Calculated properties

crystal & system & method & remark & shortest axis of the pseudocubic unit cell [Å] & middle pseudocubic lattice parameter [Å] & longest cell edge in the pseudocubic setting [Å] \\
\hline
polar orthorhombic (Pca21) HfO2 with Sc on 6.25% of the cation sites and compensating vacancies on 1.56% of the O sites & clamped to the polar phase's (001) plane at +2% biaxial strain, in its own lowest orientation, one quasi-random Hf30Sc2O63 cell & r²SCAN+rVV10 & not checked against measurements & 4.961 & 5.119 & 5.329 \\
lanthanum-doped ZrO2 in the polar Pca2_1 phase, La on 12.5% of cation sites with compensating V_O on 3.12% of O sites & clamped to the polar phase's (001) plane at +2% biaxial strain, in its own lowest orientation, one quasi-random Zr28La4O62 cell & r²SCAN+rVV10 & not checked against measurements; the best-oriented polar phase is strongly distorted & 5.091 & 5.243 & 5.380 \\
zinc and tungsten co-doped Hf0.5Zr0.5O2, monoclinic P21/c polymorph, 3.12% and 3.12% of cation sites respectively & stress-free, one quasi-random Hf15Zr15ZnWO64 cell & DFT (r2SCAN) & not checked against measurements & 5.125 & 5.191 & 5.306 \\
europium-doped ZrO2, antipolar orthorhombic phase (Pbca), 12.5% of cation sites doped, 3.12% of oxygen sites vacant as compensation & stress-free, one quasi-random Zr28Eu4O62 cell & DFT (PBEsol) & not checked against measurements & 5.101 & 5.145 & 5.232 \\
Ga-doped m-Hf0.25Zr0.75O2 (P21/c), 6.25 cat% Ga, with 1.56% compensating O vacancies & stress-free, one quasi-random Zr23Hf7Ga2O63 cell & hybrid DFT (HSE06) & not checked against measurements & 5.143 & 5.162 & 5.324 \\
aluminum-doped ZrO2, antipolar orthorhombic phase (Pbca), 12.5% of cation sites doped, 3.12% of oxygen sites vacant as compensation & clamped to the polar phase's (111) plane at +2% biaxial strain, in its own lowest orientation, one quasi-random Zr28Al4O62 cell & r²SCAN+rVV10 & not checked against measurements; the antipolar phase is strongly distorted & 5.084 & 5.117 & 5.164 \\
aluminum-doped Hf0.25Zr0.75O2, antipolar orthorhombic phase (Pbca), 6.25% of cation sites doped, 1.56% of oxygen sites vacant as compensation & stress-free, one quasi-random Zr23Hf7Al2O63 cell & DFT-LDA & not checked against measurements & 4.964 & 5.017 & 5.172 \\
gallium-doped ZrO2 in the polar Pca2_1 phase, Ga on 12.5% of cation sites with compensating V_O on 3.12% of O sites & clamped to the polar phase's (111) plane at +2% biaxial strain, in its own lowest orientation, one quasi-random Zr28Ga4O62 cell & r²SCAN+rVV10 & not checked against measurements; the best-oriented polar phase is strongly distorted & 5.063 & 5.128 & 5.294 \\